DFT results

- cubic Mo₃Si (Pm3̄n), vacancy-mediated iron diffusion, replacing molybdenum, with a molybdenum-site vacancy as its partner: optB86b-vdW on r²SCAN geometries Fe magnetic moment at the saddle point 1.00 Bohr magnetons
- cubic ScAl (Pm3̄m), substitutional iron impurity at the aluminum site: optB86b-vdW on r²SCAN geometries Fe site moment, m(Fe) 1.19 Bohr magnetons